DFT results

Q: What does ωB97M-V/C-PCM//B3LYP-D4 with no outer waters and a literature proton hydration energy give for the dissociation of [Ce(HO2)(H2O)7]³⁺ into [Ce(O2)(H2O)7]²⁺ and H⁺ in water (ligand, in any protonation state: peroxide) (remark: the same calculation in ωB97M-V/SMD missed its lab check)?
A: The −log₁₀ K_a (T = 25 °C) is -13.9.